- monoclinic YFeRuAsP (C2): MACE-MPA-0 (machine-learned potential) ΔE_mix vs. I4mm YRu2AsP and I4mm YFe2AsP 31.67 meV atom⁻¹